Calculated properties

Within HSE, H interstitial near the o-Hf0.5Zr0.5O2(100)/a-SiO2 interface (2.7 Å into the amorphous SiO2 from interface 2, bonded to 1 O at charge +1, bonded to 1 Si + 1 Zr at charge -1) (remark: one site in one model; its depth differs with its charge; this method missed its lab check) is found to have a transition level above valence band of orthorhombic Hf0.5Zr0.5O2 (+1/-1) of 4.52 eV, a transition level below conduction band of orthorhombic Hf0.5Zr0.5O2 (+1/-1) of 1.05 eV, a transition level above valence band of amorphous SiO2 (+1/-1) of 5.04 eV and a transition level below conduction band of amorphous SiO2 (+1/-1) of 2.44 eV.